DFT results

## the gas-phase silylation HfI4 + SiH4 → Hf(SiH3)I3 + HI
ωB97M-V//ωB97X-D3(BJ) results
remark: not checked against measurements
activation enthalpy ΔH‡ at 298 K for the singlet pathway from isolated reactants: 198.7 kJ mol⁻¹

## Al2Sc in Fd-3m, interstitial N
RPBE results
remark: not checked against measurements
relative formation energy of N (most stable site = 0) under extreme Al-rich conditions, at which a native defect forms at no energy cost: 0.00 eV
relative formation energy of N (most stable site = 0) under extreme Sc-rich conditions, at which a native defect forms at no energy cost: 0.00 eV
formation energy above that of the most favorable N site, for chemical potentials at the middle of their allowed range: 0.00 eV

## interstitial O at the asymmetric 53° grain boundary (12 -10 -2 3)/(-4 -6 10 13) in hcp Ru, site ranked 2 of 161 from the most stable by a learned potential, 0.77 solute atoms per nm²
r²SCAN results
minimum O-Ru distance: 2.00 Å
Bader charge on the oxygen solute: -0.98 e
Voronoi volume of the O solute: 12.2 Å^3

## amorphous SiO2 with 4.1 OH per nm², reaction O-H* + O-InMe2* → (O)2InMe* + CH4 (later ligand exchange; following O-H* + InMe3 → O-InMe2* + CH4; the grafted In is bonded to one O of the surface), 1.45 nm² cell
r2SCAN+rVV10 results
remark: one patch of a glass that a learned potential made
ZPVE correction to the activation barrier: -0.17 eV
zero-point vibrational energy (ZPVE) correction to the reaction energy for forming the separated products: -0.05 eV

## the gas-phase reaction Zr(MeCp)2Me(OMe) + H2O → Zr(MeCp)Me(OH)(OMe) + MeCpH
ωB97M-V//PBE0-D3(BJ) results
remark: not checked against measurements; the barrier from the reactants' complex may be much higher
one-step enthalpic barrier at 298 K, measured from the isolated reactants: 88.3 kJ mol⁻¹
one-step Gibbs free energy barrier at 298 K and 1 bar relative to the separated reactants: 132 kJ mol⁻¹
one-step Gibbs free energy barrier at 500 K and 1 bar relative to the separated reactants: 164 kJ mol⁻¹
one-step Gibbs free energy barrier at 700 K and 1 bar relative to the separated reactants: 195 kJ mol⁻¹

## bixbyite indium(III) oxide in Ia3̄, No. 206, Al–C complex (Al_In–C_O), charge +2, C1 symmetry, local vibrational mode: the 5th highest of 7, mainly a stretch of O-Al
r²SCAN results
remark: its lab check passed, but had no case like this; the structure may be metastable in r2SCAN
¹⁶O → ¹⁸O isotope shift of the harmonic frequency for an O atom 1.77 Å from the defect Al atom: -29.2 cm-1

## bare Cu(111) surface, reaction MeSH → SMe* + H* (by S-H scission; MeSH = methanethiol), 0.88 nm² surface unit cell
r2SCAN+rVV10 results
remark: not checked against measurements
reaction energy from the separated reactants to the adsorbed products: -1.59 eV

## reaction Mo(CH3NCH2)(N(CH3)2)* → Mo(N(CH3)2)* + CH3NCH2* on Mo(110)
RPBE//rev-vdW-DF2 results
activation energy from the adsorbed reactant: 0.94 eV

## monoclinic HfO₂ (hafnia) in P2₁/c, No. 14, baddeleyite-type, a < b < c setting, β = 100°, fully relaxed uniaxial tension in the [101] direction
r²SCAN results
ε_trans (⊥ load, ⊥ [010]) at ε_axial = +1%: -0.2 %
ε_trans (⊥ load, ⊥ [010]) at ε_axial = +2.5%: -0.6 %
ε_trans (⊥ load, ⊥ [010]) at ε_axial = +3.8%: -0.8 %
ε_trans (⊥ load, ⊥ [010]) at ε_axial = +4.4%: -1.0 %
ε_trans (⊥ load, ⊥ [010]) at ε_axial = +5%: -1.2 %
ε_trans (⊥ load, ⊥ [010]) at ε_axial = +5.6%: -1.3 %

## clean TiN (100) facet, full inhibitor layer of thiophene (bound by thiophene → C4H3S* + ½ H2), inhibitor coverage 3.9 nm⁻² (molecules), 1.78 nm² cell
r2SCAN+rVV10 results
remark: this method missed its lab check on layers' densities and losses; its electronic state is in doubt; this layer may not form
mean per-molecule reaction energy (ΔE): -0.48 eV
reaction energy of putting back the most weakly held molecule: -0.45 eV

## Hf2Cd in I4/mmm
PBEsol results
cell parameter a: 3.042 Å
lattice constant c: 13.577 Å
observed: a = 3.27, c = 11.88 Å (MoSi2 type)

## β-silicon nitride in P6₃/m, No. 176, O interstitial defect (Oᵢ), charge 0, atom: O with 1 N at 1.52 Å and 1 Si at 1.80 Å, part of the defect
HSE06 ΔSCF on r2SCAN geometries results
remark: such values missed their lab check
O 1s BE shift referenced to the oxygen-on-nitrogen defect with charge +1: -2.35 eV

## shorted thin-film capacitor of wurtzite-structured Al₀.₆₇Sc₀.₃₃N(0001) with Ti-terminated TiN(111) as top and bottom electrodes, 8 cation planes thick, ordered alloy with zigzag chains of the rarer cation, rock-salt TiN strained to fit the film, abrupt single-domain model, with 1/3 N removed for each outermost cation at its top interface, polarized away from the top interface
PBEsol on r2SCAN+rVV10 geometries results
remark: not checked against measurements; the electrode is strained by up to 5.6%; a band edge may be pinned at the Fermi level
electric field across the film thickness (negative when opposing the polarisation): 7.2 MV/cm

## second TS of Si-N bond scission by the OH⁻ ion in aqueous solution (Si(NHSiH₃)(NH₂)₂-NH₂ cluster model of silicon nitride), 3 further explicit waters, etchant at 1 mol/L, associative path; at this point: H transfer
ωB97M-V/SMD//B3LYP-D4 results
Wiberg bond order (WBO) of the silicon–nitrogen bond to the leaving group: 0.52
net atomic charge of the silicon centre from intrinsic atomic orbitals: 1.70 e
IAO charge on the leaving N: -0.90 e

## two-atom system of uncharged Ti and Ru in free space, head-on approach along the lowest potential curve found, at the stated c.m. energy
scalar-relativistic r2SCAN results
remark: not checked against measurements
r_min(E = 300 eV): 0.796 Å
r_min(E = 1000 eV): 0.587 Å
r_min(E = 3000 eV): 0.4043 Å

## reduced-density amorphous InGaZnO₄ (ρ = 5.24 g cm⁻³), Ga atom (neighbours O at 1.80, 1.81, 1.87 and 1.91 Å; nearest metal Zn at 2.81 Å; 4.84 Å from the defect) at an O vacancy holding one H (charge 0; as H on metal; the missing O was bonded to 1 In, 1 Ga and 1 Zn; nearest metals Zn at 2.1 Å, Ga at 2.2 Å, In at 2.3 Å, Zn at 2.8 Å and In at 3.0 Å)
HSE06 on r2SCAN geometries results
remark: a learned potential made the glass; this form is never the stable one in HSE06
integrated s spin density within the atom's PAW sphere: 0.003 electrons
p spin population ρp inside the atom's PAW sphere: 0.004 electrons
on-site d spin population (PAW sphere): 0.001 electrons

## GaAs(110) with one OH adsorbed at each top-layer Ga site and one H at each top-layer As site, adsorbed product of the step O-H* + MoO2Cl2 → O-MoO2Cl* + HCl, adsorbate coverage of 0.74 per nm²
r2SCAN on r2SCAN+rVV10 geometries results
remark: the surface is metastable, as it has a lower form; the product may have lower forms
change in the vacuum energy level from the adsorbate-free to the adsorbate-covered surface: 0.32 eV

## In-Ga-Zn oxide (amorphous, 2:3:1 metal atomic ratio), H atom (of a hydroxyl; nearest O at 0.986 and 1.77 Å; its O has Ga at 1.93 Å (which has 4 O), In at 2.17 Å (6 O)) at interstitial H (charge -1; as a hydroxyl; nearest metals Ga at 2.4 Å, In at 2.6 Å, Ga at 2.6 Å, In at 3.0 Å and Zn at 3.1 Å)
HSE06 on r2SCAN geometries results
remark: such values missed their lab check, which had only other elements; a learned potential made the glass; metals trap two of the electrons, and in HSE06 such forms are almost never as stable as charge +1
²H NMR quadrupolar coupling parameter C_Q: 0.226 MHz
electric-field-gradient (EFG) asymmetry η: 0.13

## atomic H adsorbed on fluorinated wurtzite ZnO(10-10), with 11.9 F per nm², coverage 0.75 per nm²
r2SCAN+rVV10 results
remark: a self-trapped state could be lower; the gap nearly closes, so it's sensitive to the cell and method; the surface is metastable, as it has a lower form; a bond of the surface opens
minimum H-O distance between adsorbate H and surface O: 0.97 Å

## amorphous Ta2O5 with 4.7 OH per nm², carrying the product of MoCl5 → MoCl4* + Cl* (with one of the surface's O pulled off it and onto the Mo in the product's settled form), reaction MoOCl4* + H2 → MoHOCl3* + HCl, 1.27 nm² cell
r2SCAN+rVV10 results
remark: one patch of a glass that a learned potential made; the precursor's own reaction is doubtful; the reference surface relaxed to a lower form; the slab has a lower form
Mo–H bond length of the newly formed bond in the product: 1.70 Å

## slab model of the monoclinic ZrO₂ (001) surface (P21/c, free-standing, 7 cation layers), clean surface
r2SCAN+rVV10 results
remark: the same calculation in HSE06 missed its lab check; the k-mesh can miss a band edge
IP (bulk VBM, average of both sides): 7.60 eV

## bare W(100) surface, one impact of a neutral 15 eV He atom, incident at 90° to the surface plane, undeflected path 0.81 and 1.67 Å from W atoms at the top and 1.5 Å below it, respectively, target temperature 0 K, depth increasing inward from the highest host atom
r2SCAN molecular dynamics results
remark: one trajectory, not a mean
projectile depth position (t = 0.5 fs): -3.42 Å
projectile depth position (t = 2.9 fs): -2.77 Å
projectile depth position (t = 5.3 fs): -2.12 Å
projectile depth position (t = 7.8 fs): -1.47 Å
projectile depth position (t = 10.6 fs): -0.85 Å
projectile depth position (t = 11.1 fs): -0.77 Å

## gas-phase ligand-exchange reaction TiF₄ + AlI₃ → TiF₃I + AlFI₂
PW6B95-D3(BJ)//ωB97X-D3(BJ) results
remark: not checked against measurements
enthalpy of reaction at 298 K: 8.0 kJ mol⁻¹

## reaction Sn(CH₃)(OH)₂-OSn(OH)₂CH₃ + HF (aqueous Sn–O cleavage, tin-oxo resist cluster model), 3 added explicit waters, c(etchant) = 1 mol/L, via initial addition of the new group to the metal
r2SCAN-D4/SMD//B3LYP-D4 results
remark: this method missed its lab check; includes the metal's uptake of water; the metal may hold too few waters; forms with a further bridge, which can be much lower, were left out
ΔG of the reactant complex vs. separated reactants (25 °C): -12.9 kJ mol⁻¹
ΔG‡(TS1) vs. separated reactants (Sn–F formation, 25 °C): -12.7 kJ mol⁻¹
relative Gibbs energy of intermediate 1 (bond intact, new group other than H2O on the metal center, 25 °C, separated reactants = 0): -46.9 kJ mol⁻¹
ΔG(separated reactants → TS2) at 25 °C with 2 H transfers in TS2: -12.9 kJ mol⁻¹
ΔG of the second intermediate vs. separated reactants (bond intact, new ligand other than H2O on the metal, 25 °C): -51.0 kJ mol⁻¹
ΔG‡ of TS3 (step with 3 H transfers) with respect to the separated reactants at 25 °C: -19.0 kJ mol⁻¹